Simulation summary

WC-type MoN was studied in DFT-r2SCAN, where its density equals 9.06 g/cm³, its energy above the convex hull of competing phases equals 140 meV per atom, its atomization energy per atom equals 5.62 eV/atom and its density of states at the Fermi energy equals 0.53 per eV per atom. As measured, MoN (phase not stated) has a density of 9180 kg/m³.